[DFT (r2SCAN)] cubic AuMgPtSc (space group #216): volume = 17.5 Å³ per atom
[r2SCAN+U] monoclinic FeNbO4 (space group #12): electron mass (along b) = 2.8 m_e, electron mass (at 25° from the normal to the ab plane) = 3.3 m_e, electron mass (at 25° from a) = 9.6 m_e